First-principles data

DD-RSH-CAM run on AgYBaSSe2 (Cmcm, no. 63) finished: theoretical band gap = 2.67 eV
r2SCAN+rVV10 run on Mn2ZrO6 (P-31m, no. 162), at 10 GPa (remark: not the ground state) finished: theoretical band gap = 2.15 eV
rSCAN run on ZnPdCuMg (F-43m, no. 216) finished: theoretical band gap = 0.00 eV
B3PW91 run on AlN (P42/mnm), +2% biaxial strain in the (110) plane, other dimensions held finished: theoretical band gap = 5.25 eV [lab value: unstrained AlN (wurtzite, P63mc): band gap = 6.2 eV (298 K)]